Simulation summary

formula; space group; case; observed; theory; remark; result
HfZrS2Te2; -; nanosheet; -; HSEsol; -; calculated band gap 0.00 eV
Sb2Se3; Pnma, #62; nanosheet, layer count 2; bulk Sb2Se3 (orthorhombic, Pnma): band gap 1.2 eV; HSE06; -; calculated band gap 1.21 eV
Hf2Mn; Fd-3m, #227; neutral vacancy on the hafnium sublattice (14-fold site), Hf-rich limit, 24-atom supercell; -; PET-OMat-S (machine-learned potential); -; formation energy 3.12 eV
VMoN2; P-3m1, #164; neutral nitrogen self-interstitial, supercell of 36 atoms; -; r2SCAN; -; density of states within about 0.4 eV of the Fermi level 0.415 states/eV per atom
Na3SbO4; P2/c, #13; -; -; HSE06@PBE; -; "calculated widest gap near the Fermi level 4.161 eV; calculated gap between filled and empty levels 4.161 eV"
SrCdSbF (1 0 0) surface; P4/nmm, #129; thickness t = 8.9 Å; -; HSE06@PBE; -; ionization potential 3.34 eV
TaWMo2Se8; P3m1, #156; substitutional bromine on the selenium site (site 5 of 8), 1 in every 24 substituted; -; GFN1-xTB (tight binding); -; density of states within about 0.4 eV of the Fermi level 0.218 states/eV per atom
ordered Sn0.25Si0.75; P-6m2, #187; substitutional indium on the silicon site (next to 4 Si), 1 in every 24 substituted; -; PBE; doubtful; substitution energy 0.48 eV
PtSb2 (10-10) surface; P-3m1, #164; thickness t = 6.9 Å; -; PBE; -; surface energy 0.59 J/m²
RuCuAl4 (1 0 0) surface; I422, #97; thickness t = 6.0 Å; -; PBE; -; density of states within about 0.2 eV of the Fermi level 0.665 states/eV per atom
Pt3Pd3Si2Ge; P-6, #174; -; -; PBEsol; -; formation energy -0.70 eV per atom
Zr2SnPtS8; C2/m; -; -; optB88-vdW; -; hole mass (harmonic mean over directions) 0.558 m_e